Calculated properties

Ag2Ga7 (P-31m); r²SCAN; mean atoms-in-molecules (AIM) basin volume for Ag 18.6 Å3; mean atoms-in-molecules (AIM) basin volume for Ga 17.1 Å3
TiV3Mo3 (P-1); r²SCAN; mean atoms-in-molecules (AIM) basin volume for Ti 10.4 Å3; mean atoms-in-molecules (AIM) basin volume for V 12.4 Å3; mean atoms-in-molecules (AIM) basin volume for Mo 18.4 Å3
La2Pt3GeSi4 (P-4m2); r²SCAN; mean atoms-in-molecules (AIM) basin volume for La 20.3 Å3; mean atoms-in-molecules (AIM) basin volume for Pt 24.0 Å3; mean atoms-in-molecules (AIM) basin volume for Ge 18.2 Å3; mean atoms-in-molecules (AIM) basin volume for Si 13.5 Å3
SrMnNb2N4 (Cmcm); r²SCAN; mean atoms-in-molecules (AIM) basin volume for Sr 14.7 Å3; mean atoms-in-molecules (AIM) basin volume for Mn 8.9 Å3; mean atoms-in-molecules (AIM) basin volume for Nb 11.3 Å3; mean atoms-in-molecules (AIM) basin volume for N 12.5 Å3
K3Ba2AmO6 (C2/m); r²SCAN; mean atoms-in-molecules (AIM) basin volume for K 20.6 Å3; mean atoms-in-molecules (AIM) basin volume for Ba 25.0 Å3; mean atoms-in-molecules (AIM) basin volume for Am 15.0 Å3; mean atoms-in-molecules (AIM) basin volume for O 17.1 Å3
perovskite KZnF3 (Pm-3m); r²SCAN; mean atoms-in-molecules (AIM) basin volume for K 17.6 Å3; mean atoms-in-molecules (AIM) basin volume for Zn 8.3 Å3; mean atoms-in-molecules (AIM) basin volume for F 13.5 Å3
LaCuAg2 (C2/c); r²SCAN; mean atoms-in-molecules (AIM) basin volume for La 22.7 Å3; mean atoms-in-molecules (AIM) basin volume for Cu 16.4 Å3; mean atoms-in-molecules (AIM) basin volume for Ag 22.3 Å3
TaMo2Se6 (C2/m); r2SCAN+rVV10; mean atoms-in-molecules (AIM) basin volume for Ta 13.0 Å3; mean atoms-in-molecules (AIM) basin volume for Mo 13.7 Å3; mean atoms-in-molecules (AIM) basin volume for Se 26.2 Å3